Computed values

Compound  Space group  System  Method  Remark  Result
an isolated pair of neutral Be and K atoms  -  lowest electronic state found, head-on collision, by centre-of-mass energy  scalar-relativistic PBE0  not checked against measurements  classical turning point at 1 eV 2.256 Å; classical turning point at 3 eV 1.828 Å; classical turning point at 10 eV 1.315 Å; classical turning point at 30 eV 1.004 Å; classical turning point at 100 eV 0.706 Å; classical turning point at 300 eV 0.4571 Å
splitting of a free SnHBr3 molecule into neutral SnHBr2 and Br fragments  -  -  CCSD(T)//ωB97X-D3(BJ)  not checked against measurements  bond dissociation energy D_0 3.16 eV
low-density amorphous InGaZnO4 (5.53 g/cm³)  -  Ga atom (neighbours O at 1.81, 1.84 and 1.89 Å; H at 1.63 Å; nearest metal Ga at 2.99 Å; 1.63 Å from the defect) at an O vacancy holding one H (charge +1; as H on metal; the missing O was bonded to 1 In, 1 Ga and 1 Zn; nearest metals Ga at 1.7 Å, Zn at 2.0 Å, In at 2.3 Å, Ga at 2.8 Å and Ga at 3.3 Å)  r2SCAN  not checked against measurements; a learned potential made the glass; includes a lasting rearrangement of the glass; without the cell's charged background, about 0.2 eV higher per unit of positive charge; with the core hole its sign may differ  initial-state ΔBE(Ga 1s) vs. the Ga mean in the defect-free film 0.99 eV; initial-state Ga 1s core-level binding energy shift relative to the same atom in the defect-free structure 0.67 eV
GaN (gallium nitride)  -  Gd replacing Ga, defect charge q = 0, orientation-averaged  PBEsol (partly with r²SCAN force constants) + T-matrix and Boltzmann transport  the same calculation in r2SCAN missed its lab check; from a small supercell, whose images affect the defect strongly  κph (T = 300 K, n_def = 1 × 10¹⁷ cm⁻³) 223 W/(m K); 300 K lattice thermal conductivity at a defect density of 1E18 cm-3 215 W/(m K); phonon contribution to the thermal conductivity at 300 K with 1 × 10¹⁹ defects per cm³ 176 W/(m K); lattice thermal conductivity at 300 K for a defect concentration of 1 × 10²⁰ cm⁻³ 92.9 W/(m K); κL at 300 K with 1 × 10²¹ defects/cm³ 29.7 W/(m K)
isolated neutral Co–Tc atom pair  -  lowest-lying state found, unrestricted orbitals  scalar-relativistic PBE0  unlike r2SCAN's  2M_S at R = 1.5 Å 0.00; 2M_S at R = 1.8 Å 6
free-standing (001) slab of monoclinic (P21/c) ZrO2 with 6 cation layers  -  substitutional NH on O sites, 1 per side per 27 Å² cell  PBEsol on r²SCAN+rVV10 geometries  not checked against measurements; sensitive to the arrangement of H  absolute difference in E_vac between the top and bottom surfaces 0.00 eV
SiO2(101) surface (α-cristobalite) bearing 4.9 OH/nm² as single silanols  -  reaction O-H* + SiMe3(OMe) → O-SiMe2(OMe)* + CH4 (first ligand exchange), lateral cell area of 1.63 nm²  HSE06-D3(BJ)//r²SCAN+rVV10  not checked against measurements  reactant adsorption energy (negative if bound) -0.86 eV; reaction energy from separated reactants to separated products -1.89 eV; reaction energy ΔE, separated reactants → adsorbed products (before desorption) -2.08 eV; product desorption energy 0.19 eV
amorphous In-Ga-Zn oxide (In:Ga:Zn = 3:1:1)  -  In atom (neighbours O at 2.05, 2.11, 2.21 and 2.27 Å; nearest metal Zn at 2.79 Å; 2.06 Å from the defect) with the most spin in its sphere at an O vacancy (charge +1; the missing O was bonded to 2 In and 2 Zn; nearest metals Zn at 1.7 Å, In at 2.1 Å, Zn at 2.3 Å, In at 2.4 Å and In at 3.8 Å)  HSE06 on r²SCAN geometries  not checked against measurements; a learned potential made the glass; it may ionize in a larger cell; this method's Ga and In couplings were 30 to 70% too small in two measured radicals; the isotropic part lacks core polarization; this form is never the stable one in HSE06  A_iso(¹¹⁵In) 2724 MHz; smallest-magnitude eigenvalue of the In-115 hyperfine matrix 2655 MHz; principal hyperfine parameter Aii of ¹¹⁵In (second largest in magnitude) 2659 MHz; A_max(¹¹⁵In) (hyperfine principal value of largest magnitude) 2857 MHz
acid hydrolysis of the Si–O bond in Si(OH)3-OPO(OH)2 (a cluster model of phosphosilicate glass) by H3O⁺ in aqueous solution  -  3 extra explicit H2O, [etchant] = 1 M, associative pathway  LC-ωPBE-D3(BJ)/SMD//B3LYP-D4  this method missed its lab check; the change with temperature is unreliable; probably too high, as the hydronium must stay beside the bond  log10 of the per-bond transition state theory rate in s⁻¹ at 80 °C in 1 M etchant 2.6; log10 of the per-bond transition state theory rate in s⁻¹ at 160 °C in 1 M etchant 2.4
F-decorated bcc Mo Σ3(110) twist GB  -  solute coverage of one atom per 0.84 nm²  r2SCAN  only its sign was checked against measurements  Rice-Wang strengthening energy per solute atom (positive = strengthening, negative = embrittling), solute in its most stable site on either fracture surface -4.44 eV; change in work of separation per area, solute in the most favourable surface site on either side of the fracture -0.84 J m-2
the gas-phase dissociative ionization e⁻ + CHF2CN → CF2CN + H⁺ + 2 e⁻  -  parent molecule: difluoroacetonitrile  ωB97M-V//ωB97X-D3(BJ)  -  thermochemical threshold at 0 K 17.51 eV
amorphous SiBCN containing 8 atomic percent hydrogen (modeled as Si28B24N54C8H10)  -  one Kr atom  r²SCAN+rVV10  not checked against measurements; the glass is a bond-switching model; in some cells counted from a lower form of the glass  activation energy for diffusion, from the most stable site to the top of the easiest path through the glass (median of 5 cells) 2.49 eV; diffusion barrier including zero-point energy, from the lowest-energy site to the top of the easiest path through the glass (median over 5 cells) 2.50 eV
t-Hf0.5Zr0.5O2:Mg (P42/nmc) with 3.12% Mg on the cation sublattice and 1.56% charge-compensating V_O on the O sublattice  -  εxx = εyy = +1% referred to the polar phase's (001) plane, this phase's own lowest-energy orientation, one SQS realization, Zr16Hf15MgO63  HSE06 on r²SCAN+rVV10 geometries  not checked against measurements; the tetragonal cell is distorted, and is tetragonal only on average  theoretical bandgap energy (counting any defect levels) 5.59 eV
bare Ir(111) slab  -  tricarbonyl(trimethylenemethane)ruthenium adsorbed, slab cell with a surface area of 1.02 nm²  rev-vdW-DF2//r²SCAN+rVV10  this method missed its lab check on desorption; the adsorbed molecule has a nearly broken bond  energy change on adsorption of the intact molecule (negative if bound) -2.99 eV
gas-phase reaction MoO2Br2 + SiF(OSiH3)3 → MoO(OSi(OSiH3)3)Br2F  -  second reactant: a molecular model of a fluoride; surface modeled: silica  ωB97M-V//ωB97X-D3(BJ)  -  κ_Eckart (highest TS, 100 °C) 1; κ_Eckart (highest TS, 200 °C) 1; κ_Eckart (highest TS, 300 °C) 1; κ_Eckart (highest TS, 400 °C) 1
homogeneous gas reaction in which Ni(PF3)3 oxidatively adds SiH4 to afford NiH(SiH3)(PF3)3  -  -  ωB97X-D3(BJ)  a species has a lower, rearranged form; a species is a high-lying triplet, not what would really form  reaction entropy change ΔS at 298 K and a pressure of 1 bar -121.2 J/(mol K); zero-point energy correction to the reaction enthalpy -2.0 kJ/mol
t-Hf0.5Zr0.5O2:Ga (P42/nmc) with 6.25% Ga on the cation sublattice and 1.56% charge-compensating V_O on the O sublattice  -  εxx = εyy = +1% referred to the polar phase's (001) plane, this phase's own lowest-energy orientation, one SQS realization, Hf15Zr15Ga2O63  HSE06 on r²SCAN+rVV10 geometries  not checked against measurements; the tetragonal cell is distorted, and is tetragonal only on average; the atoms moved further after the cell was relaxed, which leaves some stress  theoretical bandgap energy (counting any defect levels) 5.55 eV
aqueous cleavage of the B-O bond of B(OH)2-OPO(OH)2 (a cluster model of borophosphosilicate glass) by HF2⁻  -  3 extra explicit H2O, [etchant] = 1 M, associative pathway  PBE0-D3(BJ)/SMD//B3LYP-D4  this method missed its lab check  ΔG of the reactant complex vs. separated reactants (25 °C) -37.5 kJ/mol; ΔG_TS1 referenced to the separate reactants (B–F bond making and H transfer, T = 25 °C) 1.1 kJ/mol; ΔG of the adduct intermediate with respect to the separate reactants at 25 °C -33.4 kJ/mol; free energy of the second transition state (B–O bond breaking) relative to the isolated reactants at 25 °C -13.6 kJ/mol; Gibbs energy ΔG of the post-reactive complex relative to the reactants at infinite separation (25 °C) -44.9 kJ/mol
HfO2  -  recoiling O atom, monoclinic baddeleyite structure, axes a < b < c, β = 99°, bonded to 4 Hf, 192-atom cell at 0 K, kicked along [1 0.07 0.37], 61° from pointing at a bonded neighbour, on a line that passes 0.9 Å from the O atom 2.8 Å ahead, one trajectory after a recoil of 27.1 eV  RPBE on r²SCAN geometries  not checked against measurements  total formation energy of the relaxed residual defects 4.96 eV
near-interface As dangling bond with two As-Ga back bonds in Al2O3/As-terminated GaAs(001)  -  0.7 Å into the GaAs from interface 1, the upper As-terminated (001) face of GaAs against Al2O3, total charge 0, reaction: among the atoms of As• + H2O, a step that breaks O-H and forms As-H and Al-O  r2SCAN  one path at one site in one model; a more direct path may be much lower; not checked against measurements  ΔETS vs. DB⁰ + H2O(g) -0.45 eV
bulk PbF2  Fm-3m  etch reaction PbF2(s) + 2 Hhfac(g) → Pb(hfac)2(g) + 2 HF(g)  ωB97M-V//r²SCAN+rVV10  only r2SCAN+rVV10 has a lab check's verdict  overall reaction energy, normalized per atom removed 1.64 eV
bare Ru(0001) slab  -  reaction [C4H9S]* + Hf(NMe2)4 → NMe2* + [C4H9S]Hf(NMe2)3 (Hf(NMe2)4 = tetrakis(dimethylamido)hafnium) at a full inhibitor layer of butanethiol (bound by BuSH → C4H9S* + ½ H2; 5.7 per nm²), less one molecule per cell,, slab cell with a surface area of 1.57 nm²  r²SCAN+rVV10  not checked against measurements; from a constrained structure, not a true saddle  transition-state energy relative to the separated reactants 3.69 eV; activation barrier from the adsorbed state 4.35 eV
D019 MoRh3  No. 194  -  HSE06  not checked against measurements; this method has a lower state, which isn't used  product of bulk resistivity and electron mean free path for current along a, with constant mean free path 10.6 ×10⁻¹⁶ Ω m²; (ρ₀λ)_c, constant mean free path 7.74 ×10⁻¹⁶ Ω m²; (ρ₀λ)_avg, average over transport directions, constant mean free path 9.45 ×10⁻¹⁶ Ω m²
Cu  No. 225  suspended (111)-oriented film, 0.21 nm in thickness,, 1-atomic-layer slab, [10-1] transport direction, 300 K  r2SCAN  not checked against measurements  ballistic conductance per unit width 3.58 G₀/nm; Sharvin conductance per unit area 1.34 ×10¹⁵ S/m²; area-normalized ballistic conductance relative to bulk 1.14; conductivity relative to bulk at the same constant relaxation time 1.28